Computed values

We ran r²SCAN+rVV10 on Ba2AgZn3Sb4 (P-4m2) and found that its Ba 5p orbital occupancy per atom is 6.0, its barium 5p band centre (filled states only, Fermi level at zero) is -14.32 eV, its Ag 4d orbital occupancy per atom is 9.9, its silver 4d band centre (filled states only, Fermi level at zero) is -5.14 eV, its Zn 3d orbital occupancy per atom is 10 and its zinc 3d band centre (filled states only, Fermi level at zero) is -7.91 eV. When C21H15N3O (P-1) is calculated with r²SCAN+rVV10, the C 2p orbital occupancy per atom is 2.7, the band center ε_2p − E_VBM of occupied C states is -5.11 eV, the H 1s orbital occupancy per atom is 0.7, the band center ε_1s − E_VBM of occupied H states is -5.91 eV, the O 2p orbital occupancy per atom is 4.2 and the band center ε_2p − E_VBM of occupied O states is -4.84 eV. When MnFe2Ge2 (Pmma) is calculated with r2SCAN, the Mn 3d orbital occupancy per atom is 5.7, the manganese 3d band centre (filled states only, Fermi level at zero) is -2.69 eV, the Fe 3d orbital occupancy per atom is 6.8, the iron 3d band centre (filled states only, Fermi level at zero) is -2.82 eV, the Ge 4s orbital occupancy per atom is 1.5 and the germanium 4s band centre (filled states only, Fermi level at zero) is -9.29 eV. We ran r²SCAN+rVV10 on Rb2EuBr5 (Pnma) and found that its Rb 4p orbital occupancy per atom is 6.0, its band center ε_4p − E_VBM of occupied Rb states is -8.90 eV, its Eu 5d orbital occupancy per atom is 1.6, its Eu 4f orbital occupancy per atom is 6.4, its band center ε_4f − E_VBM of occupied Eu states is -0.99 eV and its Br 4p orbital occupancy per atom is 5.5.